DFT results

[PBE0-D3(BJ)/SMD//B3LYP-D4] the aqueous cleavage of the Hf-O bond of Hf(OH)3-OAl(OH)2(H2O) (a cluster model of doped or mixed HfO2) by H3PO4, 3 further explicit waters, etchant at 1 mol/L, a path on which the metal first binds the new group (remark: this method missed its lab check; includes the metal's uptake of water; the metal may hold too few waters; forms with a further bridge, which can be much lower, were left out): Gibbs energy of the reactant complex relative to the separated reactants (25 °C) = -39.0 kJ/mol, Gibbs energy of the first intermediate relative to the separated reactants (with the bond whole and a new group other than water on the metal, 25 °C) = -65.7 kJ/mol, Gibbs energy of the second transition state relative to the separated reactants (H transfer, 25 °C) = -43.3 kJ/mol, Gibbs energy of the second intermediate relative to the separated reactants (with the bond whole and a new group other than water on the metal, 25 °C) = -111.9 kJ/mol, Gibbs energy of the third transition state relative to the separated reactants (Hf-O breaks, 25 °C) = -59.8 kJ/mol, Gibbs energy of the product complex relative to the separated reactants (25 °C) = -68.5 kJ/mol
[ωB97M-V/SMD//B3LYP-D4] ethylenediamine-assisted hydrolysis of the Si–O bond in Si(OSiH3)(OH)2-OSiH3 (SiO2 cluster model) in aqueous solution, 3 further explicit waters, etchant at 1 mol/L, associative path (remark: this method missed its lab check): Gibbs energy of the reactant complex relative to the separated reactants (25 °C) = -0.9 kJ/mol, Gibbs energy of the first transition state relative to the separated reactants (Si-O forms and 2 H transfers, 25 °C) = 46.3 kJ/mol, Gibbs energy of the intermediate relative to the separated reactants (adduct, 25 °C) = 22.4 kJ/mol, Gibbs energy of the second transition state relative to the separated reactants (Si-O breaks, 25 °C) = 52.1 kJ/mol, Gibbs energy of the product complex relative to the separated reactants (25 °C) = 9.2 kJ/mol
[ωB97M-V/C-PCM//B3LYP-D4] aqueous cleavage of the Si-O bond of Si(OH)3-OH by HF2⁻ with NH4⁺, 3 further explicit waters, etchant at 1 mol/L, its parts already together, associative path (remark: this method missed its lab check): Gibbs energy of the reactant complex relative to the separated reactants (25 °C) = 11.6 kJ/mol, Gibbs energy of the first transition state relative to the separated reactants (Si-F forms and H transfer, 25 °C) = 48.8 kJ/mol, Gibbs energy of the first intermediate relative to the separated reactants (adduct, 25 °C) = 41.5 kJ/mol, Gibbs energy of the second intermediate relative to the separated reactants (adduct, 25 °C) = 26.2 kJ/mol, Gibbs energy of the third transition state relative to the separated reactants (Si-O breaks, 25 °C) = 32.9 kJ/mol, Gibbs energy of the product complex relative to the separated reactants (25 °C) = -1.8 kJ/mol
[r²SCAN-D4/SMD//B3LYP-D4] reaction in water of the HF2⁻ anion with the silicon nitride model compound Si(NH2)2F-NHSiH3 to break the Si–N bond, 3 further explicit waters, etchant at 1 mol/L, associative path (remark: this method missed its lab check): Gibbs energy of the reactant complex relative to the separated reactants (25 °C) = 14.4 kJ/mol, Gibbs energy of the first transition state relative to the separated reactants (Si-F forms, 25 °C) = 32.2 kJ/mol, Gibbs energy of the first intermediate relative to the separated reactants (adduct, 25 °C) = -41.8 kJ/mol, Gibbs energy of the second transition state relative to the separated reactants (Si-F forms, 25 °C) = 9.0 kJ/mol, Gibbs energy of the second intermediate relative to the separated reactants (adduct, 25 °C) = -23.9 kJ/mol, Gibbs energy of the third transition state relative to the separated reactants (H transfer, 25 °C) = -11.1 kJ/mol
[LC-ωPBE-D3(BJ)/SMD//B3LYP-D4] the aqueous cleavage of the Si-N bond of Si(NHSiH3)2(NH2)-NHSiH3 (a cluster model of silicon nitride) by F⁻, 3 further explicit waters, etchant at 1 mol/L, associative path (remark: this method missed its lab check): Gibbs energy of the reactant complex relative to the separated reactants (25 °C) = 22.4 kJ/mol, Gibbs energy of the first transition state relative to the separated reactants (Si-F forms, 25 °C) = 58.9 kJ/mol, Gibbs energy of the first intermediate relative to the separated reactants (adduct, 25 °C) = 49.0 kJ/mol, Gibbs energy of the second transition state relative to the separated reactants (H transfer, 25 °C) = 77.2 kJ/mol, Gibbs energy of the second intermediate relative to the separated reactants (adduct, 25 °C) = 76.6 kJ/mol, Gibbs energy of the third transition state relative to the separated reactants (Si-N breaks, 25 °C) = 89.1 kJ/mol
[ωB97M-V/SMD//B3LYP-D4] HF2⁻ attack on a Ge(OH)2F-OGe(OH)3 cluster representing GeO2 with Ge–O bond rupture in aqueous medium, 3 further explicit waters, etchant at 1 mol/L, associative path (remark: this method missed its lab check): Gibbs energy of the reactant complex relative to the separated reactants (25 °C) = 9.4 kJ/mol, Gibbs energy of the first transition state relative to the separated reactants (Ge-F forms and H transfer, 25 °C) = 11.0 kJ/mol, Gibbs energy of the first intermediate relative to the separated reactants (adduct, 25 °C) = -26.9 kJ/mol, Gibbs energy of the second transition state relative to the separated reactants (Ge-F forms and H transfer, 25 °C) = 6.1 kJ/mol, Gibbs energy of the second intermediate relative to the separated reactants (adduct, 25 °C) = -13.0 kJ/mol, Gibbs energy of the third intermediate relative to the separated reactants (adduct, 25 °C) = -15.9 kJ/mol
[r²SCAN-D4/SMD//B3LYP-D4] the aqueous cleavage of the Ge-F bond of [GeF4-F]⁻ by acid hydrolysis with H3O⁺, 3 further explicit waters, etchant at 1 mol/L, associative path (remark: this method missed its lab check): Gibbs energy of the reactant complex relative to the separated reactants (25 °C) = 20.8 kJ/mol, Gibbs energy of the intermediate relative to the separated reactants (adduct, 25 °C) = -3.5 kJ/mol, Gibbs energy of the second transition state relative to the separated reactants (Ge-F breaks and 2 H transfers, 25 °C) = 49.4 kJ/mol, Gibbs energy of the product complex relative to the separated reactants (25 °C) = 9.9 kJ/mol
[LC-ωPBE-D3(BJ)/SMD//B3LYP-D4] Si-Si bond-breaking attack of HF2⁻(aq) on the Si(SiH3)3-SiH3 cluster model of silicon, 3 further explicit waters, etchant at 1 mol/L, associative path (remark: this method missed its lab check): Gibbs energy of the reactant complex relative to the separated reactants (25 °C) = 31.6 kJ/mol, Gibbs energy of the first transition state relative to the separated reactants (Si-F forms and 2 H transfers, 25 °C) = 84.2 kJ/mol, Gibbs energy of the intermediate relative to the separated reactants (adduct, 25 °C) = 82.1 kJ/mol, Gibbs energy of the second transition state relative to the separated reactants (Si-Si breaks and H transfer, 25 °C) = 151.5 kJ/mol, Gibbs energy of the product complex relative to the separated reactants (25 °C) = -9.3 kJ/mol
[LC-ωPBE-D3(BJ)/SMD//B3LYP-D4] the aqueous oxidation of the Ge-H bond of GeF3-H by HO2⁻, 3 further explicit waters, etchant at 1 mol/L, multistep oxidation (remark: this method missed its lab check): Gibbs energy of the reactant complex relative to the separated reactants (25 °C) = 34.5 kJ/mol, Gibbs energy of the first intermediate relative to the separated reactants (adduct, 25 °C) = 1.6 kJ/mol, Gibbs energy of the second transition state relative to the separated reactants (4 H transfers, 25 °C) = 8.3 kJ/mol, Gibbs energy of the second intermediate relative to the separated reactants (adduct, 25 °C) = -58.1 kJ/mol, Gibbs energy of the third transition state relative to the separated reactants (Ge-O forms, 25 °C) = -45.8 kJ/mol, Gibbs energy of the third intermediate relative to the separated reactants (adduct, 25 °C) = -49.9 kJ/mol
[PBE0-D3(BJ)/SMD//B3LYP-D4] oxidative attack of aqueous H2O2 on the Si–Ge bond of the Si(OSiH3)2(GeH3)-GeH3 cluster used to model SiGe below its native oxide, 3 further explicit waters, etchant at 1 mol/L, multistep oxidation (remark: this method missed its lab check): Gibbs energy of the reactant complex relative to the separated reactants (25 °C) = 30.9 kJ/mol, Gibbs energy of the intermediate relative to the separated reactants (adduct, 25 °C) = 71.0 kJ/mol, Gibbs energy of the second transition state relative to the separated reactants (Ge-O forms, Si-Ge breaks, O-O breaks and 2 H transfers, 25 °C) = 88.3 kJ/mol, Gibbs energy of the product complex relative to the separated reactants (25 °C) = -428.6 kJ/mol
[ωB97M-V/C-PCM//B3LYP-D4] Si-O bond breaking by HF(aq) plus H3O⁺(aq) in SiO2 modeled as a SiF3-OSi(OH)2F cluster, 3 further explicit waters, etchant at 1 mol/L, its parts already together, associative path (remark: this method missed its lab check): Gibbs energy of the reactant complex relative to the separated reactants (25 °C) = 36.4 kJ/mol, Gibbs energy of the first transition state relative to the separated reactants (Si-F forms and H transfer, 25 °C) = 61.9 kJ/mol, Gibbs energy of the first intermediate relative to the separated reactants (adduct, 25 °C) = 39.3 kJ/mol, Gibbs energy of the second transition state relative to the separated reactants (Si-O forms, 25 °C) = 62.6 kJ/mol, Gibbs energy of the second intermediate relative to the separated reactants (adduct, 25 °C) = 54.9 kJ/mol, Gibbs energy of the third intermediate relative to the separated reactants (adduct, 25 °C) = 44.4 kJ/mol
[r²SCAN-D4/SMD//B3LYP-D4] Si-Si bond-breaking attack of OH⁻(aq) on the Si(SiH3)(OH)2-SiH3 cluster model of silicon, 3 further explicit waters, etchant at 1 mol/L, associative path (remark: this method missed its lab check): Gibbs energy of the reactant complex relative to the separated reactants (25 °C) = -19.3 kJ/mol, Gibbs energy of the first transition state relative to the separated reactants (Si-O forms, 25 °C) = 31.2 kJ/mol, Gibbs energy of the first intermediate relative to the separated reactants (adduct, 25 °C) = 7.6 kJ/mol, Gibbs energy of the second transition state relative to the separated reactants (Si-Si breaks, 25 °C) = 10.0 kJ/mol, Gibbs energy of the second intermediate relative to the separated reactants (with the bond broken and a new group on the center, 25 °C) = -25.4 kJ/mol, Gibbs energy of the third transition state relative to the separated reactants (H transfer, 25 °C) = -23.1 kJ/mol
[ωB97M-V/C-PCM//B3LYP-D4] HCl-induced splitting of GeCl(OH)2-OGeH3 (GeO2 model cluster) at its Ge–O bond under aqueous conditions, 3 further explicit waters, etchant at 1 mol/L, its parts already together, associative path (remark: this method missed its lab check): Gibbs energy of the reactant complex relative to the separated reactants (25 °C) = 26.5 kJ/mol, Gibbs energy of the first transition state relative to the separated reactants (Ge-Cl forms, 25 °C) = 29.1 kJ/mol, Gibbs energy of the first intermediate relative to the separated reactants (adduct, 25 °C) = 23.6 kJ/mol, Gibbs energy of the second intermediate relative to the separated reactants (adduct, 25 °C) = 9.1 kJ/mol, Gibbs energy of the third transition state relative to the separated reactants (Ge-O breaks, 25 °C) = 22.8 kJ/mol, Gibbs energy of the product complex relative to the separated reactants (25 °C) = 14.3 kJ/mol
[r²SCAN-D4/SMD//B3LYP-D4] aqueous oxidation of the Si-Si bond of SiH2-Si on an edge of a ten-atom cage cut from silicon and capped with H, as on a (100) face (a cluster model of silicon) by peracetic acid, 3 further explicit waters, etchant at 1 mol/L, one-step oxidation (remark: this method missed its lab check): Gibbs energy of the reactant complex relative to the separated reactants (25 °C) = 25.7 kJ/mol, Gibbs energy of the transition state relative to the separated reactants (2 Si-O bonds form, Si-Si breaks, O-O breaks and H transfer, 25 °C) = 76.6 kJ/mol, Gibbs energy of the product complex relative to the separated reactants (25 °C) = -427.0 kJ/mol
[ωB97M-V/C-PCM//B3LYP-D4] the aqueous cleavage of the Si-O bond of Si(CH3)2(OH)-OSi(OH)3 (a cluster model of a low-k organosilicate) by HF2⁻, 3 further explicit waters, etchant at 1 mol/L, direct path with no adduct (remark: this method missed its lab check): Gibbs energy of the reactant complex relative to the separated reactants (25 °C) = -2.7 kJ/mol, Gibbs energy of the transition state relative to the separated reactants (Si-F forms, Si-O breaks and H transfer, 25 °C) = 82.8 kJ/mol, Gibbs energy of the product complex relative to the separated reactants (25 °C) = 7.3 kJ/mol
[PBE0-D3(BJ)/SMD//B3LYP-D4] the aqueous cleavage of the Si-O bond of Si(OSiH3)2(OH)-OSiH3 (a cluster model of SiO2) by water (helped by acetic acid), 3 further explicit waters, etchant at 1 mol/L, associative path (remark: this method missed its lab check): Gibbs energy of the reactant complex relative to the separated reactants (25 °C) = 12.6 kJ/mol, Gibbs energy of the first transition state relative to the separated reactants (Si-O forms, 25 °C) = 66.5 kJ/mol, Gibbs energy of the intermediate relative to the separated reactants (adduct, 25 °C) = 57.9 kJ/mol, Gibbs energy of the second transition state relative to the separated reactants (Si-O breaks and 2 H transfers, 25 °C) = 80.3 kJ/mol, Gibbs energy of the product complex relative to the separated reactants (25 °C) = 24.4 kJ/mol